First-principles data

formula; symmetry; method; result
Ag5SbSe5; C2/m; DFT (r2SCAN); ρ × λ (worst axis) 42.4 ×10⁻¹⁶ Ω m²
Cs8Au5H; I-4; DFT (r2SCAN); ρ × λ (worst axis) 74.9 ×10⁻¹⁶ Ω m²
Ta2Ni3Ga; P63/mmc; DFT (r2SCAN); "ρ × λ (worst axis) 13.4 ×10⁻¹⁶ Ω m²; spin polarization of the current 7 %"
Pb4ZrSb3O13; R3m; DFT (r2SCAN); ρ × λ (worst axis) 45.8 ×10⁻¹⁶ Ω m²
Ca3GaAlSn2; Imm2; DFT (r2SCAN); ρ × λ (worst axis) 181 ×10⁻¹⁶ Ω m²
InGa3Sn3; R-3; DFT (r2SCAN); ρ × λ (worst axis) 14.7 ×10⁻¹⁶ Ω m²
La3Cu4Sb4O2; I4/mmm; DFT (r2SCAN); ρ × λ (worst axis) 421 ×10⁻¹⁶ Ω m²
Ti8Mo2Rh; C2/m; DFT (r2SCAN); ρ × λ (worst axis) 17.4 ×10⁻¹⁶ Ω m²
V2RuC; R-3m; DFT (r2SCAN); ρ × λ (worst axis) 14.4 ×10⁻¹⁶ Ω m²
Sr2MnPt4Sb3; P-4m2; DFT (r2SCAN); ρ × λ (worst axis) 35.7 ×10⁻¹⁶ Ω m²
Pd2TiAl; P4/mmm; DFT (r2SCAN); ρ × λ (worst axis) 15.9 ×10⁻¹⁶ Ω m²
LaNiRhAsP; P4/nmm; DFT (r2SCAN); ρ × λ (worst axis) 55.9 ×10⁻¹⁶ Ω m²
Ca3GaAlSi2; Imm2; DFT (r2SCAN); ρ × λ (worst axis) 234 ×10⁻¹⁶ Ω m²
Ag6Al5; P-1; DFT (r2SCAN); ρ × λ (worst axis) 17.8 ×10⁻¹⁶ Ω m²
Pd6AgAu; C2/m; DFT (r2SCAN); "ρ × λ (worst axis) 14.2 ×10⁻¹⁶ Ω m²; spin polarization of the current 20 %"
Pt5Al2Ge; Pbam; DFT (r2SCAN); ρ × λ (worst axis) 18.7 ×10⁻¹⁶ Ω m²
Y2Co4GaGe3; P-4m2; DFT (r2SCAN); ρ × λ (worst axis) 28.8 ×10⁻¹⁶ Ω m²
Mg6Au5Ge; Cmmm; DFT (r2SCAN); ρ × λ (worst axis) 13.9 ×10⁻¹⁶ Ω m²
Sr3Pd2; R-3; DFT (r2SCAN); ρ × λ (worst axis) 49.2 ×10⁻¹⁶ Ω m²
Ca5Pt2Sn; I4/mcm; DFT (r2SCAN); ρ × λ (worst axis) 38.9 ×10⁻¹⁶ Ω m²
Sr3ZnAs3; Cmce; r2SCAN+rVV10; ρ × λ (worst axis) 47.6 ×10⁻¹⁶ Ω m²
ZrMn3P2; C2/m; DFT (r2SCAN); "ρ × λ (worst axis) 35.6 ×10⁻¹⁶ Ω m²; spin polarization of the current -10 %"
HfTi2Mn9; C2/m; DFT (r2SCAN); ρ × λ (worst axis) 61.5 ×10⁻¹⁶ Ω m²
AgTaSe3; Cmcm; DFT (r2SCAN); ρ × λ (worst axis) 759 ×10⁻¹⁶ Ω m²